Computed values

When the band of the O-H stretch of hydrogen-bonded OH bonded to two Zn (mixed with the O-H stretch of hydrogen-bonded OH bonded to In and Zn; one mode per cell) at the reacting site before the step O-H* + O-SiH2(NEt2)* → (O)2SiH2* + HNEt2 (earlier: SiH2(NEt2)2 binds at O-H and loses NEt2 as HNEt2) on amorphous InGaZnO4 with 6.9 OH/nm² (supercell cross-section 1.2 nm²) is calculated with r²SCAN+rVV10 (remark: such values missed their lab check in r2SCAN+rVV10; one small patch, and a learned potential made the glass; rough for a hydrogen-bonded group), the Morse-estimated fundamental ν01 is 3449 1/cm. We ran r²SCAN+rVV10 on the band of the O-H stretch of hydrogen-bonded OH bonded to two Al (the lower in wavenumber of 2 such; one mode per cell) at the reacting site before the step O-SiMe3* + Al2Me6 → O-Al2Me5* + SiMe4 (earlier: SiMe3(NMe2) binds at O-H and loses NMe2 as HNMe2) on hydroxylated α-Al2O3(0001), with 15.3 bridging OH per nm² (1.4 nm² cell) (remark: such values missed their lab check in r2SCAN+rVV10; rough for a hydrogen-bonded group) and found that its Morse-estimated fundamental ν01 is 3388 1/cm. When the band of the O-H stretch of hydrogen-bonded OH bonded to Hf and Si (one mode per cell) at the reacting site after the step O-HfCl3* + H2O2 → O-HfCl2(OOH)* + HCl (earlier: HfCl4 binds at O-H and loses Cl as HCl) on low-cristobalite SiO2(101) (single-silanol coverage: 4.9 nm⁻²) (supercell cross-section 1.6 nm²) is calculated with r²SCAN+rVV10 (remark: such values missed their lab check in r2SCAN+rVV10; the product may have lower forms; rough for a hydrogen-bonded group), the Morse-estimated fundamental ν01 is 3280 1/cm.